Computed values

a single Mn adatom on monolayer 1T-PtSe2 / rev-vdW-DF2 (remark: the same calculation in r2SCAN+rVV10 missed its lab check on barriers; the adatom is metastable, as it's lower once it enters or rearranges the surface; it may sink or react before it hops) / activation energy for adatom hopping along the easiest direction: 0.310 eV
hexagonal TaSi2 (tantalum silicide) in P6_222, freestanding 1.2 nm (10-10) film, 17 atomic layers, both faces Si-terminated and cut 0.66 Å above the next Si layer, 300 K, current along [0001] / RPBE on rescaled r2SCAN geometries (remark: not checked against measurements) / ballistic conductance per width G/W at -0.2 eV relative to the Fermi level: 2.52 G₀/nm / ballistic conductance per width G/W at -0.1 eV relative to the Fermi level: 4.09 G₀/nm / ballistic conductance per width G/W at +0.1 eV relative to the Fermi level: 5.81 G₀/nm / ballistic conductance per width G/W at +0.2 eV relative to the Fermi level: 4.81 G₀/nm